First-principles data

Cu<sub>4</sub>BeZnGe<sub>2</sub>Se<sub>6</sub>Te<sub>2</sub> (space group Pm, monoclinic); GGA-PBEsol; average volume per atom 22.0 Å³ per atom
HfSn<sub>3</sub>S<sub>6</sub>Se<sub>2</sub> (space group P3m1, trigonal), +1.5% biaxial strain in the (10-10) plane; rev-vdW-DF2; average volume per atom 24.3 Å³ per atom